r2SCAN predicts that Ga₅Sn₄ [I4/mmm] has a plasma frequency of 10.00 eV, a rms Fermi velocity of 14.4 ×10⁵ m/s, a resistivity times mean free path of 7.39 ×10⁻¹⁶ Ω m², a lowest plasma frequency of 9.97 eV, a highest plasma frequency of 10.06 eV and a resistivity times mean free path along best axis of 7.28 ×10⁻¹⁶ Ω m².
r2SCAN predicts that Ca₂ZnAl [Amm2] has a plasma frequency of 3.81 eV, a rms Fermi velocity of 5.17 ×10⁵ m/s, a resistivity times mean free path of 18.9 ×10⁻¹⁶ Ω m², a lowest plasma frequency of 2.53 eV, a highest plasma frequency of 5.14 eV and a resistivity times mean free path along best axis of 11.9 ×10⁻¹⁶ Ω m².